{"compound": "GaN", "space_group": "F-43m, No. 216", "system": "(111) ESF", "method": "r²SCAN", "remark": "not checked against measurements", "fault energy [mJ/m²]": -54.4, "fault energy before relaxation [mJ/m²]": -54.0}
{"compound": "GaAs", "space_group": "F-43m, No. 216", "system": "(110) antiphase boundary, offset in-plane from the ideal structure, biaxially tensile-strained by 2% parallel to the plane", "method": "HSE06 on r2SCAN geometries", "remark": "not checked against measurements", "fault energy [mJ/m²]": 464}
{"compound": "SiC", "space_group": "P63mc, No. 186", "system": "(0001) I2 intrinsic stacking fault", "method": "r²SCAN", "fault energy [mJ/m²]": -43.8, "fault energy before relaxation [mJ/m²]": -42.0}
{"compound": "Re", "space_group": "P63/mmc, No. 194", "system": "(0001) I2 intrinsic stacking fault, ε⊥ = +3% (tension positive), energies as enthalpies at the resulting constant normal stress", "method": "RPBE on r2SCAN geometries", "remark": "not checked against measurements", "fault energy [mJ/m²]": 170}
{"compound": "InN", "space_group": "P63mc, No. 186", "system": "(0001) ESF", "method": "PBEsol on r2SCAN geometries", "remark": "not checked against measurements", "fault energy [mJ/m²]": 103}
{"compound": "ZnS", "space_group": "F-43m, No. 216", "system": "coherent (111) twin boundary, rotational twin, εzz = +3% (z normal to the twin plane), with the work term at that fixed stress included", "method": "HSE06 on r2SCAN geometries", "remark": "not checked against measurements", "fault energy [mJ/m²]": 0.8}
{"compound": "GaP", "space_group": "P63mc", "system": "inversion domain boundary of Holt's type on (10-10), after sliding sideways from the ideal structure", "method": "LDA on r2SCAN geometries", "remark": "not checked against measurements", "fault energy [mJ/m²]": 472}
{"compound": "intrinsic stacking fault on the (111) plane of an fcc Cu0.25Au0.75 random solid solution", "system": "segregation not included", "method": "r²SCAN", "remark": "this method missed its lab check", "fault energy [mJ/m²]": 39.2}
{"compound": "InAs", "space_group": "F-43m, No. 216", "system": "intrinsic stacking fault (ISF) on (111), 3% compressive strain normal to the plane, including the work done against the constant normal stress", "method": "PBEsol on r2SCAN geometries", "remark": "not checked against measurements", "fault energy [mJ/m²]": 39.8}
{"compound": "AlN", "space_group": "P63mc, No. 186", "system": "(10-10) inversion domain boundary with the IDB* structure, at an electron carrier density ne of 10×10^20 cm^-3", "method": "PBEsol on r2SCAN geometries", "remark": "not checked against measurements", "fault energy [mJ/m²]": 246}
{"compound": "AlSb", "space_group": "F-43m, No. 216", "system": "(110) antiphase boundary, 3% compressive strain normal to the plane, including the work done against the constant normal stress", "method": "r²SCAN", "remark": "not checked against measurements", "fault energy [mJ/m²]": 463}
{"compound": "Ni3Ga", "space_group": "Pm-3m, No. 221", "system": "complex stacking fault (CSF) on (111), 1/6[11-2] translation, with the structure then moved off ideal parallel to the fault plane", "method": "PBEsol on r2SCAN geometries", "remark": "the same calculation in r2SCAN missed its lab check", "fault energy [mJ/m²]": 135}
{"compound": "intrinsic stacking fault (ISF) on the (111) plane of random zincblende ZnSe0.5S0.5", "system": "segregation not included", "method": "r²SCAN", "remark": "this method missed its lab check", "fault energy [mJ/m²]": 15.1}
{"compound": "CdS", "space_group": "F-43m", "system": "shifted antiphase boundary on (110), after sliding sideways from the ideal structure", "method": "PBEsol on r2SCAN geometries", "remark": "not checked against measurements", "fault energy [mJ/m²]": 348}
{"compound": "Ir", "space_group": "Fm-3m", "system": "intrinsic stacking fault on (111), in a short supercell", "method": "RPBE on r2SCAN geometries", "remark": "the same calculation in r2SCAN missed its lab check on alloys", "fault energy [mJ/m²]": 373}
{"compound": "RuTi", "space_group": "Pm-3m", "system": "antiphase boundary on (110), with a shift of 1/2[1-11]", "method": "r²SCAN", "remark": "this method missed its lab check", "fault energy [mJ/m²]": 1391}
{"compound": "InP", "space_group": "F-43m, No. 216", "system": "intrinsic stacking fault (ISF) on (111), biaxially stretched by 2% in the plane", "method": "PBEsol on r2SCAN geometries", "remark": "not checked against measurements", "fault energy [mJ/m²]": 26.9}
{"compound": "Sc", "space_group": "P63/mmc", "system": "inclusion of four cubically stacked layers on (0001), both faces together", "method": "LDA on r2SCAN geometries", "remark": "not checked against measurements", "fault energy [mJ/m²]": 318}
{"compound": "BeO", "space_group": "P63mc, No. 186", "system": "(0001) I2 intrinsic stacking fault, in-plane biaxial strain of −2% (negative = compressive)", "method": "HSE06 on r2SCAN geometries", "remark": "not checked against measurements", "fault energy [mJ/m²]": 64.8}
{"compound": "ZnSe", "space_group": "F-43m", "system": "coherent twin boundary on (111), a rotation twin, under 2% compressive biaxial strain in the plane", "method": "HSE06 on r2SCAN geometries", "remark": "not checked against measurements", "fault energy [mJ/m²]": 4.2}
{"compound": "Ag", "space_group": "Fm-3m", "system": "intrinsic stacking fault on (111), under 2% tensile biaxial strain in the plane", "method": "LDA on r2SCAN geometries", "remark": "not checked against measurements", "fault energy [mJ/m²]": 38.2}
{"compound": "IrAl", "space_group": "Pm-3m, No. 221", "system": "(110) antiphase boundary, biaxial strain ε∥ = −2% (compressive), shift vector 1/2[1-11], after in-plane sliding from the ideal registry", "method": "PBEsol on r2SCAN geometries", "remark": "the same calculation in r2SCAN missed its lab check", "fault energy [mJ/m²]": 467}
{"compound": "C", "space_group": "Fd-3m, No. 227", "system": "(111) ESF", "method": "PBEsol on r2SCAN geometries", "remark": "not checked against measurements", "fault energy [mJ/m²]": 203}
{"compound": "NiAl", "space_group": "Pm-3m, No. 221", "system": "(112) antiphase boundary, R = 1/2[11-1]", "method": "RPBE on r2SCAN geometries", "remark": "the same calculation in r2SCAN missed its lab check", "fault energy [mJ/m²]": 710}
{"compound": "ZnTe", "space_group": "F-43m, No. 216", "system": "(110) antiphase boundary, after in-plane rigid-body translation from the ideal structure, free electron concentration 2×10²⁰ cm⁻³", "method": "PBEsol on r2SCAN geometries", "remark": "not checked against measurements", "fault energy [mJ/m²]": 1020}
{"compound": "InSb", "space_group": "F-43m, No. 216", "system": "(110) antiphase boundary, offset in-plane from the ideal structure, fixed normal stress giving 3% compressive strain along the normal, incl. work against it", "method": "r²SCAN", "remark": "not checked against measurements", "fault energy [mJ/m²]": 232}
{"compound": "Cu", "space_group": "Fm-3m, No. 225", "system": "intrinsic stacking fault (ISF) on (111), 3% compressive strain normal to the plane, including the work done against the constant normal stress", "method": "r²SCAN", "remark": "not checked against measurements", "fault energy [mJ/m²]": 61.7}
{"compound": "Os", "space_group": "P63/mmc, No. 194", "system": "(0001) lamella of four cubic-stacked layers, two-interface total", "method": "LDA on r2SCAN geometries", "remark": "not checked against measurements", "fault energy [mJ/m²]": 1593}
{"compound": "Zr", "space_group": "P63/mmc, No. 194", "system": "intrinsic I1 fault on the (0001) plane, ε⊥ = +3% (tension positive), energies as enthalpies at the resulting constant normal stress", "method": "RPBE on r2SCAN geometries", "remark": "not checked against measurements", "fault energy [mJ/m²]": 136}
{"compound": "Al", "space_group": "Fm-3m, No. 225", "system": "coherent (111) twin boundary, ε⊥ = +3% (tension positive), energies as enthalpies at the resulting constant normal stress", "method": "r²SCAN", "remark": "not checked against measurements", "fault energy [mJ/m²]": 55.4}
{"compound": "GaSb", "space_group": "F-43m, No. 216", "system": "(110) antiphase boundary, at an electron carrier density ne of 2×10^20 cm^-3", "method": "PBEsol on r2SCAN geometries", "remark": "not checked against measurements", "fault energy [mJ/m²]": 170}
{"compound": "W", "space_group": "Im-3m, No. 229", "system": "coherent (112) twin boundary", "method": "PBEsol on r2SCAN geometries", "remark": "not checked against measurements", "fault energy [mJ/m²]": 741}